Calculated properties

Compound & Space group & Theory & Hyperbolic bandwidth [eV] & C* & Lightness L* & red–green coordinate a* & b* value & Lowest principal plasma energy [eV] \\
\hline
PbCaLi & No. 187 & r²SCAN & 0.00 & 8 & 76 & -7 & -4 & 2.59 \\
ZrSiS & P4/nmm & r²SCAN & 0.34 & 3 & 73 & -1 & 2 & 1.07 \\
ZrHfBCl$_{2}$ & No. 156 & r2SCAN+rVV10 & 0.94 & 22 & 62 & 2 & 22 & 0.50 \\
InLu$_{3}$ & No. 221 & r²SCAN & 0.00 & 13 & 83 & 2 & 13 & 3.91 \\
PdAs & Fm-3m & r²SCAN & 0.00 & 17 & 95 & -4 & 17 & 9.02 \\
InCu$_{2}$Y$_{2}$ & No. 127 & r²SCAN & 0.00 & 6 & 73 & 6 & 0.00 & 3.35 \\
Tl$_{3}$MgCa$_{2}$ & No. 164 & r²SCAN & 0.00 & 15 & 87 & 2 & 15 & 6.70 \\
MgNiAl2 & Cmcm & r²SCAN & 0.00 & 4 & 77 & 2 & -3 & 4.48 \\
Ga$_{2}$Ni$_{6}$C & No. 225 & r²SCAN & 0.00 & 12 & 77 & -4 & 11 & 4.27 \\
NiAsS & P213 & r²SCAN & 0.00 & 6 & 71 & 3 & -5 & 2.98 \\
Nb$_{3}$Hf$_{2}$ & No. 139 & r²SCAN & 0.00 & 12 & 75 & 11 & 4 & 4.63 \\
CuBa & No. 194 & r²SCAN & 0.00 & 17 & 79 & 5 & 16 & 2.72 \\
Pt$_{2}$SrSi$_{2}$ & No. 129 & r²SCAN & 0.00 & 16 & 83 & -3 & 16 & 2.63 \\
NbBiS$_{2}$ & No. 187 & r²SCAN & 0.62 & 6 & 71 & 5 & -3 & 1.60 \\
MgPt2Al & P4/mmm & r²SCAN & 0.00 & 4 & 79 & 4 & 1 & 6.12 \\
4Hb-TaS$_{2}$ & No. 194 & r²SCAN & 0.34 & 7 & 56 & 2 & 7 & 1.11 \\
InBi & P4/nmm & r²SCAN & 0.00 & 9 & 88 & -1 & 9 & 3.41 \\
1T-TaTe$_{2}$ & No. 164 & r2SCAN+rVV10 & 0.00 & 7 & 63 & 5 & 5 & 2.48 \\
Ta2Se & P4/nmm & r2SCAN+rVV10 & 0.00 & 7 & 74 & 4 & 5 & 2.18 \\
CaIn7Sn & Fmm2 & r²SCAN & 0.00 & 1 & 93 & 1 & 1 & 5.40 \\
tugarinovite (MoO$_{2}$) & - & r²SCAN & 0.00 & 26 & 56 & 23 & 12 & 1.79 \\
Rb2TlPo6 & P4/mmm & r2SCAN+rVV10 & 2.89 & 5 & 86 & -1 & 5 & 0.44 \\
Au$_{2}$ScLi & No. 225 & r²SCAN & 0.00 & 6 & 78 & 6 & 3 & 6.94 \\
Al$_{4}$Ga$_{2}$Pt$_{3}$ & No. 164 & r²SCAN & 0.00 & 28 & 93 & -8 & 27 & 7.34 \\